First-principles data

Be2Cd3SSe4 in Imm2 by vdW-DF2 -> me* 0.13 m₀
Sr2ZnO2Br2 in C2/m by optB86b-vdW -> me* 0.36 m₀
CsCu2F3 in Immm by DFT (r2SCAN) -> me* 0.62 m₀
SrCaTiPtO6 in I-4 by LAK (remark: doubtful) -> me* 0.42 m₀
CsInH4 in F-43m by DFT (r2SCAN) -> me* 0.73 m₀
CsNaHgO2 in I4mm by DFT (r2SCAN) -> me* 0.73 m₀
ordered Cd0.75Hg0.25Se0.25Te0.75 in R3m by DFT (r2SCAN) -> me* 0.05 m₀
Ag2B2Se3S in P1 by DFT (PBEsol) -> me* 0.54 m₀
BeMg2ZnTe4 in P-42m by r²SCAN+D3(BJ)-ATM (remark: doubtful) -> me* 0.22 m₀
BeHg3S4 in P-43m by DFT (r2SCAN) -> me* 0.11 m₀
CdSiF6 in R-3 by DFT (PBEsol) -> me* 0.59 m₀
LiNbRhGa in F-43m by MS-B86bl -> me* 0.29 m₀
AsSe5F in P1 by r²SCAN+D3(BJ) (remark: doubtful) -> me* 0.77 m₀
Pb2TeI2 in R-3m by optB88-vdW -> me* 0.24 m₀
LiZnH3 in R-3c by r²SCAN+D3(BJ) -> me* 0.42 m₀
Sc3Y2Al2N7 in R-3m by DFT (r2SCAN) -> me* 0.30 m₀
ordered Cs2AgTa0.5Nb0.5Se4 in F222 by DFT (r2SCAN) -> me* 3.07 m₀
FrCsRhF5 in Pmmm by HSEsol -> me* 0.71 m₀
AlB4N5 in R3m by GFN1-xTB (tight binding) -> me* 2.46 m₀
In2Ga2AlAs5 in R3m by MS2 (remark: doubtful: the gap is so narrow that the bands may be inverted) -> me* 0.03 m₀
ZnIn4Sb4S in R3m by hybrid DFT (HSE06) (remark: doubtful: the gap is so narrow that the bands may be inverted) -> me* 0.03 m₀
Al2CS in I-42d by DFT (PBEsol) -> me* 0.32 m₀
MgCdSi2Sb4 in I-4 by DFT (PBEsol) -> me* 0.06 m₀
Zn3BiI3 in Pm by DFT (PBEsol) (remark: doubtful: the gap is so narrow that the bands may be inverted) -> me* 0.06 m₀
CsRbTe in F-43m by DFT-LDA -> me* 0.29 m₀
Zn2ScAl3O8 in R-3m by SG4 -> me* 0.35 m₀
ZnIn2SeS3 in Cm by PBEsol+U -> me* 0.16 m₀
Na2CaO2 in P-3m1 by DFT (PBEsol) -> me* 0.37 m₀
ordered Hg0.2Zn0.8S0.8Se0.2 in Imm2 by DFT (PBEsol) -> me* 0.12 m₀
LiNbIrGa in F-43m by DFT (PBEsol) -> me* 0.28 m₀
Sr2Ca4TeSe4S in C2 by rev-vdW-DF2 (remark: doubtful) -> me* 0.38 m₀
Ba3Br2Cl4 in Amm2 by DFT (r2SCAN) -> me* 0.64 m₀